Simulation summary

r²SCAN gives Mg2AgF5 (Cmcm, orthorhombic) a volume of 12 Å³/atom.